Within r2SCAN+rVV10, monoclinic C7H5NO5Pb (space group P2_1/c) is found to have a ratio of bulk modulus to shear modulus of 3.27, a P-wave velocity V_P of 3.63 km/s, a transverse wave speed c_T of 1.69 km/s, an average sound speed v_avg of 1.90 km/s, a Debye temperature of 261 K and an amorphous limit of the lattice thermal conductivity of 0.83 W/m·K.